First-principles data

Task: estimate the r2SCAN result for the (001) surface of VFe2B4 (Immm) (ending in Fe over B).
Answer: outward displacement of the outermost Fe atoms relative to the slab centre -0.07 angstrom

Q: What does HSE06 give for the (110) facet of aluminium antimonate (AlSbO4) (I4_1md) (outermost layer 2 O, subsurface AlSb, from the bulk band edges)?
A: The ionization potential is 9.30 eV.

Q: What does r2SCAN give for PtIrSc2(100) surface (P4/mmm) (outermost layer half a plane of Sc, subsurface IrPt)?
A: The azimuthally averaged tensile surface stress is 3.2 N/m.

Task: estimate the r2SCAN+rVV10 with HSE06 band edges result for an As-on-In antisite defect (AsIn) in CuAu-type GaInAs2 (remark: further charges may be stable).
Answer: spectral width of the emission at T = 300 K (e⁻ capture, initial q = +2) 0.23 eV

Q: What does r2SCAN give for YInO3 (P63cm)?
A: The E above hull is 4 meV per atom, the crystal binding energy relative to isolated atoms is 5.87 eV atom⁻¹ and the density is 5.97 g/cm³.

Q: What does r2SCAN give for antiperovskite tetracobalt nitride?
A: The N local moment is 0.11 Bohr magnetons.

Task: estimate the r2SCAN with HSE06 band edges result for interstitial Mn in AgMnO4 (P21/c).
Answer: zero-phonon line energy E_ZPL for capture of an electron by the defect with charge +2 0.88 eV, lattice relaxation energy for electron capture by the +2 charge state 0.09 eV, free-to-bound emission peak (radiative electron capture, initial q = +2) 0.79 eV and spectral width of the emission at T = 300 K (e⁻ capture, initial q = +2) 0.16 eV

Task: estimate the r2SCAN result for NdRh2B2C (I4/mmm).
Answer: minimum B–C interatomic distance 1.50 angstrom, minimum Rh–B interatomic distance 2.20 angstrom and minimum Nd–C interatomic distance 2.72 angstrom

Task: estimate the r2SCAN result for BiMn(AsO4)2 (Imm2).
Answer: magnetic moment per atom 0.00 μB per atom

Task: estimate the r2SCAN with HSE06 band edges result for substitutional C on the N site (CN) in beta-tantalum oxide nitride.
Answer: number of unpaired spins in charge state +3 0.00, number of unpaired spins in charge state +2 1, number of unpaired spins in charge state +1 0.00 and number of unpaired spins in charge state -1 0.00

Q: What does r2SCAN with HSE06 band edges give for substitutional Na on the Sr site (NaSr) in β-strontium carbodiimide (remark: further charges may be stable)?
A: The spectral width of the emission at T = 300 K (e⁻ capture, initial q = 0) is 0.54 eV.

Task: estimate the r2SCAN result for V2Zr2C3(001) surface (C2/m) (outermost layer V, subsurface C).
Answer: workfunction 3.95 eV

Q: What does r2SCAN+rVV10 give for a neutral Ga vacancy defect (VGa) in Al3GaSb4 (P-43m) (Ga-rich)?
A: The formation enthalpy is 2.93 eV.

Task: estimate the r2SCAN with HSE06 band edges result for substitutional F on the O site (FO) in β-BaHfP2O8 (crystallographic site 2d, x/a = 1/3, y/b = 2/3, z/c = 0.06) (remark: The perfect crystal gains by a distortion that a defect or a carrier set off in another calculation, so it is probably unstable at 0 K, and these numbers are for the undistorted form).
Answer: (-/+) transition level above the valence band 4.48 eV and (-/+) transition level below the conduction band 1.78 eV

Q: What does r2SCAN with HSE06 band edges give for a Be vacancy defect (VBe) in Be2PN3 (Cmc2_1)?
A: The zero-phonon line energy E_ZPL for capture of an electron by the defect with charge -1 is 3.77 eV, the lattice relaxation energy for electron capture by the -1 charge state is 0.87 eV, the average vibrational quantum for electron capture by a centre of charge -1 is 106 meV, the lower bound on the electron–phonon coupling strength (Huang–Rhys S) for electron capture at defect charge -1 is 8.2, the classical activation energy for non-radiative electron capture by a centre of charge -1 is 2.41 eV and the free-to-bound emission peak (radiative electron capture, initial q = -1) is 2.90 eV.

Q: What does DD-RSH-CAM give for substitutional H on the Se site (HSe) in orthorhombic diantimony triselenide (Pnma) (4c position, (x, y, z) = (0.37, 0.25, 0.55))?
A: The (-/+) transition level above the valence band is 1.11 eV and the (-/+) transition level below the conduction band is 0.27 eV.

Task: estimate the r2SCAN+rVV10 with HSE06 band edges result for substitutional I on the Te site (ITe) in sulvanite NbCu3Te4 (remark: further charges may be stable).
Answer: ZPL energy for hole capture by the 0 charge state 1.07 eV, Franck–Condon relaxation energy on hole trapping by the 0 charge state 0.08 eV, peak emission energy Eem for hole capture at charge 0 (if radiative) 0.99 eV and PL FWHM (300 K, hole capture, initial charge 0) 0.15 eV

Task: estimate the HSE06 result for substitutional Ir on the Ti site (IrTi) in rutile titanium(IV) oxide.
Answer: ZPL energy for hole capture by the -1 charge state 1.83 eV, Franck–Condon relaxation energy on hole trapping by the -1 charge state 0.62 eV, avg. phonon energy (h⁺ capture at q = -1) 86 meV, lower bound on the Huang–Rhys factor S for hole capture in charge state -1 7.2, classical barrier for nonradiative hole capture in charge state -1 0.59 eV and peak emission energy Eem for hole capture at charge -1 (if radiative) 1.21 eV

Q: What does r2SCAN with HSE06 band edges give for Ta at an interstitial site (Ta_i) in gallium monoarsenide (GaAs) (growth conditions most conducive to defect formation)?
A: The energy of formation for net charge +4 with the electron chemical potential at the VBM is 3.61 eV, the energy of formation for net charge +3 with the electron chemical potential at the VBM is 3.29 eV, the energy of formation for net charge +2 with the electron chemical potential at the VBM is 3.10 eV, the energy of formation for net charge +1 with the electron chemical potential at the VBM is 3.90 eV, the energy of formation for net charge 0 with the electron chemical potential at the VBM is 5.07 eV and the energy of formation for net charge -1 with the electron chemical potential at the VBM is 6.80 eV.

Q: What does r2SCAN give for PdP2O6(210) surface (Pmna) (outermost layer half a plane of O, subsurface PO, from the bulk band edges)?
A: The ionization potential is 8.11 eV.

Q: What does HSE06 give for the O-N pair (OS–NS) in 2H-tungsten(IV) sulfide (P6_3/mmc) (remark: N_S–O_S(0) has its parts in two layers)?
A: The (-/0) acceptor level above the valence band is 0.10 eV and the (-/0) acceptor level below the conduction band is 1.40 eV.

Q: What does r2SCAN give for Au diffusing interstitially in fluorite-type calcium difluoride (Fm-3m) (q = -1) (remark: In r2SCAN a form with the displaced host atom further from the guest, or the host further rearranged, lies up to 0.6 eV below the lowest compact form; The lowest form's or the saddle's largest moves, in the smaller cell and then in HSE06, add up to over 0.8 Å, so HSE06's value is less sure)?
A: The migration energy in the (1 1 1) plane is 0.12 eV and the three-dimensional diffusion barrier (upper limit) is 0.20 eV.

Q: What does HSE06 give for substitutional Mg on the Ga site (MgGa) in gallium monophosphide (GaP) (remark: shallow levels aren't counted)?
A: The lowest-energy charge state throughout the bandgap is -1 e.

Q: What does r2SCAN+rVV10 give for the (001) surface of La6As3PS2 (C2/m) (ending in half a plane of As over La and S)?
A: The outward displacement of the outermost As atoms relative to the slab centre is -0.10 angstrom.

Task: estimate the r2SCAN result for N migration by the vacancy mechanism in Ga2O3 (C2/m) (β-phase, on O's site, paired with a vacancy of O, charge -1).
Answer: ΔEm ([0 1 0] direction) 3.91 eV, highest solute-jump saddle-point energy Esp 3.65 eV, upper bound on the migration barrier in the (0 0 1) plane 4.20 eV and three-dimensional diffusion barrier (upper limit) 4.24 eV

Q: What does r2SCAN give for CuNiLaSi2(112) surface (P4/nmm) (outermost layer Ni, subsurface Si)?
A: The workfunction is 3.65 eV.

Task: estimate the HSE06 result for a Zn vacancy defect (VZn) in SnZn2SiAs4 (I-4) (2a (0, 0, 0)) (remark: further charges may be stable).
Answer: (2-/2+) transition level above the valence band 0.26 eV and (2-/2+) transition level below the conduction band 1.10 eV

Q: What does r2SCAN give for Rh2Y5O12(100) surface (C2/m) (outermost layer 2 Y, subsurface 2 O)?
A: The workfunction is 3.50 eV.

Task: estimate the r2SCAN+U+rVV10 result for the (401) surface of FeNF2 (C2/m) (ending in F over Fe, from the bulk band edges).
Answer: electron affinity χ 3.22 eV

Q: What does r2SCAN give for the (110) surface of Cu3VSe4 (P-43m) (ending in half a plane of Cu2Se2 over CuVSe2)?
A: The unoccupied surface-state depth (Ec − Ess) is 0.13 eV and the azimuthally averaged tensile surface stress is 0.1 N/m.

Task: estimate the r2SCAN result for a dilute Mg solute in C54 TiGe2 (Fddd) (remark: it replaces Ge).
Answer: solution energy at the solubility limit 1.10 eV and relaxation volume ΔV_rel 5.6 Å³ per solute atom

Q: What does r2SCAN with HSE06 band edges give for H at an interstitial site (H_i) in sillenite TiBi12O20?
A: The (-/+) transition level above the valence band is 2.85 eV and the (-/+) transition level below the conduction band is 0.67 eV.